r2SCAN meta-GGA predicts that Ga$_2$SiF$_6$ (Pnnm) has a principal component of the electric field gradient at the gallium site of -4.03 ×10²¹ V/m², a quadrupole asymmetry parameter for gallium of 0.04, a Ga quadrupolar coupling constant C$_Q$ (absolute value) of 16.6 MHz, a highest nuclear quadrupole resonance frequency of gallium of 8.33 MHz, a principal component of the electric field gradient at the silicon site of -0.139 ×10²¹ V/m² and a quadrupole asymmetry parameter for silicon of 0.84.